DFT results

[r²SCAN+rVV10] gallium sulfide Ga2S9 (Aea2): theoretical bandgap = 1.93 eV
[HSE06] Ba2Zn5Mn2As2Te4Se2 (P-4m2): theoretical bandgap = 1.31 eV
[r2SCAN] zinc gallium lead arsenide ZnGa6PbAs8 (F-43m): theoretical bandgap = 0.00 eV
[HSE06] KAu2As (I-42d): theoretical bandgap = 0.91 eV
[GW (G0W0 from r²SCAN)] P4O10 (R3): theoretical bandgap = 10.01 eV; vs experiment: P4O10 (amorphous): optical gap = 8.6 eV (UV absorption edge)
[HSE06] titanium oxide Ti2O3 (Immm): theoretical bandgap = 0.00 eV; vs experiment: Ti2O3 (phase not stated): band gap = 0.2 eV (semiconducting phase below 390 K)
[r2SCAN] lead copper oxide PbCuO2 (Imma): theoretical bandgap = 0.64 eV
[HSE06] strontium copper oxide SrCu6O8 (Fm-3m): theoretical bandgap = 0.00 eV